DFT results

intermetallic Fe$_2$CuAl$_3$ (space group P4/mmm, no. 123) / PBEsol / energy of formation -0.34 eV/atom
Rb$_4$HClBr$_2$ (space group P2/m, no. 10) / SCAN+rVV10 / energy of formation -1.68 eV/atom
Cu2Si (space group P-62m) / r2SCAN / energy of formation 0.03 eV/atom
Sr$_2$BiCl (strontium bismuth chloride) (space group R$\bar{3}$m, no. 166) / AM05 / energy of formation -1.58 eV/atom
TaPtAl (space group I4mm) / r2SCAN / energy of formation -0.73 eV/atom
intermetallic Ti$_4$TaWAl$_6$ (space group C2/m, no. 12) / PBEsol / energy of formation -0.32 eV/atom
Tl$_2$K$_2$SeS$_3$ (space group Fmm2, no. 42) / r2SCAN / energy of formation -0.80 eV/atom
Mo$_2$TiSi$_2$C$_5$ (space group R3m, no. 160) / PET-OMAD-S (machine-learned potential) / energy of formation 0.11 eV/atom
Hf$_3$Te$_5$Se (space group R3, no. 146) / rev-vdW-DF2 (remark: doubtful: it includes the strain energy of another functional's geometry) / energy of formation -0.89 eV/atom
RbTlSn$_2$Cl$_6$ (rubidium thallium tin chloride) (space group R3, no. 146) / LDA (remark: doubtful: it relaxed to a cell whose proportions differ from the given one's by over 8%) / energy of formation -1.35 eV/atom
In$_4$P$_2$BiSb (space group P3m1, no. 156) / LDA / energy of formation -0.05 eV/atom
RbNa$_2$AgS$_2$ (rubidium sodium silver sulfide) (space group Pnnm, no. 58) / HSE06 / energy of formation -0.94 eV/atom
Cu$_2$BaSiSe$_2$Te$_2$ (space group C2, no. 5) / rev-vdW-DF2 (remark: doubtful: it includes the strain energy of another functional's geometry) / energy of formation -0.57 eV/atom
KGeAs (space group R3m) / RPA@r²SCAN / energy of formation -0.37 eV/atom
Mg2Sc6CO (space group Fm-3m) / AM05 / energy of formation -0.86 eV/atom
Li2AgSbS4 (space group I-42m) / HSE06 (remark: doubtful: it includes the strain energy of another functional's geometry) / energy of formation -0.69 eV/atom